Simulation summary

compound	space group	system	observed	method	remark	result
MnCo2Ni	Pmma	+2% uniaxial strain along [010]	-	GGA-PBE	-	mean density of states in a window of roughly ±0.2 eV centred on EF 1.586 states/eV per atom; spin polarisation of the electronic states near the Fermi level 2.97 %; largest on-site spin moment 2.579 Bohr magnetons; elastic strain energy 1.834 meV/atom; σ (uniaxial, tension positive) 2.919 GPa
SnHgSeTe	#25	uniaxial strain ∥ [001]: -2%	-	PW91	-	mean density of states in a window of roughly ±0.2 eV centred on EF 0.200 states/eV per atom; mean magnitude of the group velocity on the Fermi surface 6.727 10⁵ m/s
SrYIr₄C₄	#22	P = 4 GPa	-	GGA-PBEsol	-	mean density of states in a window of roughly ±0.2 eV centred on EF 0.413 states/eV per atom
CsCl-type ruthenium monosilicide	-	(001)-plane biaxial strain: +2%	-	PBE+SOC	doubtful	mean density of states in a window of roughly ±0.2 eV centred on EF 0.141 states/eV per atom
1T-niobium diselenide	-	(0001)-plane biaxial strain: -3%	-	rev-vdW-DF2	-	mean density of states in a window of roughly ±0.2 eV centred on EF 0.544 states/eV per atom; mean magnitude of the group velocity on the Fermi surface 5.253 10⁵ m/s; elastic strain energy 19.88 meV/atom; avg. in-plane stress (+ = tension) -5.191 GPa
TiPtNi2Si4	Pm	at 5 GPa	-	r²SCAN	doubtful: the average over energy may be far from the value at the Fermi level itself, and can even change the other way	mean density of states in a window of roughly ±0.2 eV centred on EF 0.515 states/eV per atom
Ti6GaAs	P-6m2	-2% biaxial strain in the (0001) plane	-	RPBE	-	mean density of states in a window of roughly ±0.2 eV centred on EF 0.890 states/eV per atom
bct Sn	I4/mmm	-3.6% uniaxial strain along [100], other dimensions held	-	GGA-PBEsol	-	mean density of states in a window of roughly ±0.2 eV centred on EF 0.524 states/eV per atom; mean magnitude of the group velocity on the Fermi surface 15.55 10⁵ m/s; σ (uniaxial, tension positive) -2.697 GPa
Ga3NPAs	P3m1	-	-	revTPSS	-	mean density of states in a window of roughly ±0.2 eV centred on EF 0.086 states/eV per atom
MnCo₂Ga	#225	lattice fixed to that of MnCo₂Sb	unstrained MnCo2Ga (L21, Fm-3m): ordered moment 3 μB (for Mn)	r²SCAN	-	mean density of states in a window of roughly ±0.2 eV centred on EF 1.085 states/eV per atom; mean magnitude of the group velocity on the Fermi surface 2.658 10⁵ m/s; spin polarisation of the electronic states near the Fermi level -57.30 %; largest on-site spin moment 3.471 Bohr magnetons
Mo₃MnN₄	#10	-	-	GGA-PBE	-	mean density of states in a window of roughly ±0.2 eV centred on EF 0.569 states/eV per atom; spin polarisation of the electronic states near the Fermi level 0.03 %; largest on-site spin moment 1.546 Bohr magnetons
Hf2TiCN2	Imm2	+1.5% biaxial strain in the (001) plane	-	LDA	-	mean density of states in a window of roughly ±0.2 eV centred on EF 0.328 states/eV per atom
PtAg	P-6m2	+2.25% uniaxial strain along [0001]	-	GGA-PBE	-	mean density of states in a window of roughly ±0.2 eV centred on EF 0.386 states/eV per atom; mean magnitude of the group velocity on the Fermi surface 8.955 10⁵ m/s
La₂NiGeO₆	#123	-	-	LDA	-	mean density of states in a window of roughly ±0.2 eV centred on EF 0.133 states/eV per atom; spin polarisation of the electronic states near the Fermi level -29.28 %
BiSn	#225	-	-	rSCAN	doubtful	mean density of states in a window of roughly ±0.2 eV centred on EF 0.518 states/eV per atom; mean magnitude of the group velocity on the Fermi surface 13.60 10⁵ m/s
MoReS2Te2	P3m1	+1.6% uniaxial strain along [0001], other dimensions held	-	PBE+D3(BJ)	-	mean density of states in a window of roughly ±0.2 eV centred on EF 0.434 states/eV per atom; elastic strain energy 1.097 meV/atom; σ (uniaxial, tension positive) 1.054 GPa